O vacancy decorated with 2 H atoms in the interfacial region of orthorhombic Hf0.5Zr0.5O2(100) on amorphous SiO2, 3.0 Å deep in the o-phase Hf0.5Zr0.5O2, relative to interface 1 | HSE06 (remark: one site in one model; not checked against measurements) | binding energy (positive if bound) relative to 2 separate atoms of interstitial H 6.2 Å into the orthorhombic Hf0.5Zr0.5O2 (Fermi level at the CBM of orthorhombic Hf0.5Zr0.5O2): -0.30 eV